DFT results

We ran rev-vdW-DF2 on SnSTe (Pmna) (remark: doubtful: a label or description may not fit the structure that was computed) and found that its density of states within about 0.4 eV of the Fermi level is 0.274 states/eV per atom and its energy relative to the Aem2 order is -16.63 meV/atom. We ran r2SCAN-L on Re2GaC (P63/mmc) (remark: doubtful: it includes the strain energy of another functional's geometry) and found that its formation energy is 0.33 eV/atom. When Ti4CrN4 (I4/m) is calculated with r2SCAN+rVV10, the volume is 10.2 Å³/atom. We ran rVV10 on C16H8N2 (P-1) (under 2 GPa pressure) and found that its lowest optical phonon at the zone centre (negative if imaginary) is 74.31 cm⁻¹.